Computed values

Crystal & Space group & Case & expt. & Theory & Result \\
\hline
RuO2 & P42/mnm & - & bulk modulus = 270 GPa (rutile, isothermal) & PET-OMat-S (machine-learned potential) & bulk modulus 258 GPa \\
Cs₂PbSnI₆ & #83 & at 4 GPa & - & MACE-MPA-0 (machine-learned potential) & volume 41.7 Å³ per atom \\
sodium orthoplumbate (Na₄PbO₄) & #2 & on the lattice of Na4SnO4 & - & PBE & mean electron mass 0.38 electron masses \\
InGa2AlSb4 & Pmm2 & - & - & SevenNet-0 (machine-learned potential) & lowest optical phonon at the zone centre (negative if imaginary) 40.61 cm⁻¹ \\